Computed values

compound & symmetry & case & functional & remark & surface energy [J/m2] \\
\hline
MoFeP & Pnma & (001) surface, 13.3 Å film & GGA-PBE & doubtful: it includes the strain energy of another functional's geometry & 2.74 \\
B20 MnSi & P2$_1$3, cubic & (001) surface, 4.5 Å film & GGA-PBEsol & - & 2.42 \\
orthorhombic HfZrCN & Pmn2$_1$, orthorhombic & (100) surface, 4.8 Å film & GGA-PBE & - & 2.70 \\
antiferrodistortive SrTiO$_3$ & - & (100) surface, 8.3 Å film & rigid-ion Morse (force field) & doubtful & 1.62 \\